| Crystal | Space group | Method | Formation energy per atom [eV per atom] |
|---|---|---|---|
| Li2Sr2PAs | Pmm2, orthorhombic | DFT (PBE) | -0.93 |